{"formula": "FeCr2Se4", "sg": "#12", "xc": "r2SCAN shifted to the HSE06 gap", "optical anisotropy Δn (589 nm)": 0.324}
{"formula": "MgCo3FeO8", "sg": "#12", "xc": "r2SCAN+U shifted to the HSE06 gap", "optical anisotropy Δn (589 nm)": 0.583}